HSE06 predicts that Ba2CaMnV2F14 in C2/c has a calculated band gap of 3.60 eV.
r²SCAN+U predicts that BaLa3Ti4O12 in P1 has a ⟨q_Bader⟩(Ba) of 1.54 e, a ⟨q_Bader⟩(La) of 2.14 e, a ⟨q_Bader⟩(Ti) of 2.12 e and a ⟨q_Bader⟩(O) of -1.37 e.
r2SCAN predicts that Co2Rh3Ir4 in C2/m has a magnetization M of 0.00 Bohr magnetons per atom.
r2SCAN gives kukharenkoite-(La) (Ba2La(CO3)3F) a ⟨q_Bader⟩(Ba) of 1.70 e, a ⟨q_Bader⟩(La) of 2.31 e, a ⟨q_Bader⟩(C) of 2.35 e, a ⟨q_Bader⟩(O) of -1.32 e and a ⟨q_Bader⟩(F) of -0.83 e.
r²SCAN+rVV10 gives monoclinic InIrCl6 in No. 5 a ⟨q_Bader⟩(In) of 1.69 e, a ⟨q_Bader⟩(Ir) of 1.06 e and a ⟨q_Bader⟩(Cl) of -0.46 e.
r²SCAN with spin–orbit coupling predicts that monoclinic Li2PdO3 in No. 12 has a valence-band spin splitting of 0.00 meV, a spin-splitting parameter α of the valence band of 0.00 eV Å, a spin splitting of the conduction band of 0.00 meV and a spin-splitting coefficient αCB of 0.00 eV Å.
r²SCAN+rVV10 gives C11H24BrNO2 in P-1 a nitrogen 2p occupation number per atom of 2.6, a VBM-referenced center of mass of the occupied N 2p partial DOS of -6.26 eV, a bromine 4p occupation number per atom of 5.7 and a VBM-referenced center of mass of the occupied Br 4p partial DOS of -0.16 eV.
r2SCAN gives hexagonal MgCu3 in No. 194 a resistivity–mean free path product along the worst axis of 10.7 ×10⁻¹⁶ Ω m².